[DFT (LDA)] Zn/Zr co-substituted wurtzite GaN with cation-site fractions of 8.33% Zn and 8.33% Zr, (0001) thin film under 0% biaxial strain, one quasirandom Ga₄₀Zn₄Zr₄N₄₈ supercell, monodomain state (remark: not checked against measurements): elastic constant C11 = 329 GPa, elastic constant C12 = 141 GPa, elastic constant C13 = 112 GPa, elastic constant C33 = 338 GPa, elastic constant C44 = 83 GPa
[DFT (LDA)] ZrO₂:(Gd,F) in the polar Pca2₁ phase, 3.12% cation-site Gd and 1.56% anion-site F, σ = 0, Zr₃₁GdO₆₃F SQS (one configuration), monodomain, direction 1 = longest axis, direction 3 = +P defined from the fluorite structure (remark: not checked against measurements): elastic constant C11 = 395 GPa, elastic constant C22 = 389 GPa, elastic constant C33 = 368 GPa, elastic constant C23 = 133 GPa, elastic constant C13 = 128 GPa, elastic constant C12 = 164 GPa
[DFT (LDA)] scandium-doped HfO₂ in the polar Pca2_1 phase, Sc on 6.25% of cation sites with compensating V_O on 1.56% of O sites, film orientation (001), biaxial strain 0%, alloy model: one Hf₃₀Sc₂O₆₃ SQS, domain state: single, tensor axes: 1 = long axis, 3 = P direction from the fluorite reference (remark: not checked against measurements): elastic constant C11 = 415 GPa, elastic constant C22 = 406 GPa, elastic constant C33 = 402 GPa, elastic constant C23 = 139 GPa, elastic constant C13 = 134 GPa, elastic constant C12 = 168 GPa
[DFT-PBEsol] polar orthorhombic ZrO₂ (space group Pca2₁), single-domain (001) epitaxial film at +3% in-plane biaxial strain, 1 ∥ long axis, 3 ∥ polarization defined relative to the fluorite phase (remark: not checked against measurements): elastic constant C11 = 170 GPa, elastic constant C22 = 329 GPa, elastic constant C33 = 316 GPa, elastic constant C23 = 98 GPa, elastic constant C13 = 50 GPa, elastic constant C12 = 34 GPa
[DFT-PBEsol] w-AlN:B with B at 2.08% of cation sites, fully relaxed, single Al₄₇BN₄₈ SQS, single domain (remark: not checked against measurements): elastic constant C11 = 382 GPa, elastic constant C12 = 137 GPa, elastic constant C13 = 108 GPa, elastic constant C33 = 358 GPa, elastic constant C44 = 112 GPa
[DFT (LDA)] ZrO₂ in the polar orthorhombic Pca2_1 structure with Gd replacing 6.25% and Ge replacing 3.12% of the cations, charge-balanced by vacancies on 1.56% of the O sites, σ = 0, Zr₂₉Gd₂GeO₆₃ SQS (one configuration), monodomain, direction 1 = longest axis, direction 3 = +P defined from the fluorite structure (remark: not checked against measurements): elastic constant C11 = 342 GPa, elastic constant C22 = 388 GPa, elastic constant C33 = 378 GPa, elastic constant C23 = 134 GPa, elastic constant C13 = 120 GPa, elastic constant C12 = 149 GPa
[DFT-PBEsol] polar orthorhombic (Pca21) HfO2 with Er on 6.25% of the cation sites and compensating vacancies on 1.56% of the O sites, (001) film at 0% biaxial strain, one quasi-random Hf30Er2O63 cell, single domain, axis 1 the long one and 3 along the polarization as counted from fluorite (remark: not checked against measurements): elastic constant C11 = 372 GPa, elastic constant C22 = 381 GPa, elastic constant C33 = 378 GPa, elastic constant C23 = 128 GPa, elastic constant C13 = 118 GPa, elastic constant C12 = 149 GPa
[DFT-HSE06] wz-ZnO alloyed with Se at an anion fraction of 4.17%, variable-cell relaxation to zero stress, Zn₄₈O₄₆Se₂ supercell, single-domain state (remark: not checked against measurements): elastic constant C11 = 203 GPa, elastic constant C12 = 114 GPa, elastic constant C13 = 99 GPa, elastic constant C33 = 215 GPa, elastic constant C44 = 42 GPa